{"compound": "Ge3 Ir4 Si1", "space_group": "Pm", "method": "PET-OMat-S (machine-learned potential)", "energy of formation [eV/atom]": -0.41}
{"compound": "Ga2 In3 P5", "space_group": "R3m", "method": "LDA", "mean electron mass [m_e]": 0.07}
{"compound": "Cd4SeSTe2", "space_group": "P2/m", "method": "PBEsol", "energy of formation [eV/atom]": -0.36}
{"compound": "Au2 Ge2 Nd1", "space_group": "I4/mmm", "system": "on the lattice of NdAu2Si2", "method": "PBEsol", "mean distance to the nearest neighbour [Å]": 2.600, "mean distance from the Ge site to its 5 nearest neighbours [Å]": 2.499}
{"compound": "Ga1 Te1", "system": "isolated sheet, +1% biaxial strain in its plane", "method": "PBEsol", "electron affinity [eV]": 3.86}
{"compound": "Al1 N3 Sc1 Y1", "space_group": "P3m1", "system": "+1.5% biaxial strain in the (0001) plane, other dimensions held", "method": "PBEsol", "mean distance to the nearest neighbour [Å]": 2.234, "shortest distance from N to its first shell of neighbours [Å]": 2.168, "longest distance from N to its first shell of neighbours [Å]": 2.360}
{"compound": "Al1 Bi2 In1", "space_group": "R3m", "system": "+0.8% biaxial strain in the (0001) plane", "method": "PBEsol", "lattice constant a [Å]": 4.651, "lattice constant c [Å]": 22.47, "density [g/cm³]": 6.623, "mean distance to the nearest neighbour [Å]": 2.793, "shortest distance from In to its first shell of neighbours [Å]": 2.876, "longest distance from In to its first shell of neighbours [Å]": 2.902}
{"compound": "Ag2PdSn", "space_group": "Pm", "system": "+1.6% uniaxial strain along [100], other dimensions held", "method": "MACE-MPA-0 (machine-learned potential)", "energy relative to the unstrained cell [meV/atom]": 1.424, "uniaxial stress, positive in tension [GPa]": 1.512}
{"compound": "Hf1 O6 Sr2 Ti1", "space_group": "I4/m", "method": "MACE-MPA-0 (machine-learned potential)", "volume [Å³/atom]": 13.1}
{"compound": "Ag3 O2 Rb1", "space_group": "P-3m1", "method": "HSE06@PBE", "calculated smallest direct gap [eV]": 2.546}
{"compound": "Ir1 Pd1 Si2", "space_group": "Pmn21", "system": "+3% biaxial strain in the (001) plane", "method": "PBEsol", "calculated band gap [eV]": 0.00}
{"compound": "Mg1 Se2 Zn1", "space_group": "P3m1", "system": "+1.6% biaxial strain in the (0001) plane", "method": "vdW-DF-cx", "lowest optical phonon at the zone centre (negative if imaginary) [cm⁻¹]": 44.21}